First-principles data

When the (N_i–Nb_Hf) defect complex in m-hafnium oxide (charge -1, spin 1/2, about C1 symmetry, nucleus: Nb with 7 O at 2.00 to 2.33 Å and 1 N at 2.10 Å, part of the defect and with the most spin) is calculated with hybrid DFT (HSE06) (remark: transition-metal guests' couplings missed their lab check; this charge is never the stable one; much of the isotropic part may be the PAW potential's error; the PAW potential put a test molecule's isotropic part far off; the orbital term is left out, and may be large), the isotropic ⁹³Nb hyperfine coupling a is -264 MHz.